At the r2SCAN level, a Zn atom (bonded to 5 O at 1.88 to 2.46 Å) in InGaZnO<sub>4</sub> (amorphous, low density, 4.75 g/cm³) (quenched structure 2, no defects) (remark: such values missed their lab check; a learned potential made the glass) shows an electric quadrupole interaction constant C_Q(⁶⁷Zn) of -28.3 MHz and an electric field gradient asymmetry parameter of 0.47.